{"compound": "orthorhombic intermetallic Ta3CuAu2Zn6", "space_group": "#65", "method": "PET-OMat-S (machine-learned potential)", "energy of formation [eV per atom]": -0.09}
{"compound": "tetragonal yttrium cobalt arsenide (YCo2As2)", "space_group": "#139", "method": "LDA", "energy of formation [eV per atom]": -0.81}
{"compound": "tetragonal intermetallic Zr2Pd2InBi", "space_group": "#122", "method": "r²SCAN", "energy of formation [eV per atom]": -0.71}
{"compound": "tetragonal intermetallic CoNi4Fe3", "space_group": "#139", "method": "GGA-PBEsol", "remark": "doubtful", "energy of formation [eV per atom]": -0.05}
{"compound": "hexagonal HfTiAsP", "space_group": "#186", "method": "HSE", "energy of formation [eV per atom]": -1.29}
{"compound": "hexagonal Zr3Ni3Ge2Si", "space_group": "#189", "method": "GGA-PBEsol", "energy of formation [eV per atom]": -0.85}
{"compound": "MgCdGe2As4", "space_group": "C2", "system": "C2 order", "method": "r²SCAN", "energy of formation [eV per atom]": -0.26}
{"compound": "Na2MgZrSeS3", "space_group": "C2/m", "system": "C2/m order with 50% unlike pairs", "method": "HSE", "energy of formation [eV per atom]": -1.55}